Hf3Ni2AuZn3 (space group P-62m); DFT (r2SCAN); electrons per atom (filled shells, Zn 3d) 9.9; band centre from the Fermi level (filled shells, Zn 3d) -7.43 eV